First-principles data

At the WC level, Li2InSbSe4 (#119) (remark: doubtful: it includes the strain energy of another functional's geometry) shows a mixing enthalpy with respect to I41/amd LiInSe2 and I41/amd LiSbSe2 of 1.273 meV per atom.